{"formula": "Bi2 Sr1 Zn1", "sg": "#139", "case": "neutral Sr vacancy, 32 atoms per supercell", "xc": "PBEsol", "remark": "doubtful: it relaxed to a cell whose proportions differ from the given one's by over 8%", "electronic density of states near the Fermi level (within about 0.4 eV) [states/eV per atom]": 0.333}
{"formula": "Ag4 Al1 Cu3", "sg": "#156", "xc": "PBEsol", "electronic density of states near the Fermi level (within about 0.4 eV) [states/eV per atom]": 0.283}